How well do first-principles methods describe CaAl2SiO6 (C2/c)?

### Density
| source | value | notes |
|---|---|---|
| DFT (r2SCAN) | 2.68 g/cm³ | calculated |
| measured | 3.438 g/cm³ | Ca-Tschermaks (clinopyroxene), X-ray density |

### Formation energy
| source | value | notes |
|---|---|---|
| DFT (r2SCAN) | -3.237 eV/atom | calculated |
| measured | -3298.2 kJ/mol, or -3.4184 eV/atom | formation enthalpy, Ca-Al pyroxene, 298 K |
| measured | -786.8 kcal/mol, or -3.412 eV/atom | formation enthalpy, calcium-aluminium pyroxene, 298 K |